{"formula": "Hf2TiSe6", "sg": "Immm, No. 71", "xc": "DFT-PBEsol", "remark": "doubtful: it includes the strain energy of another functional's geometry", "heat of formation [eV per atom]": -0.9}